PBEsol predicts that MgZn2HgSTe3 (Amm2) has a ΔHf of -0.45 eV/atom.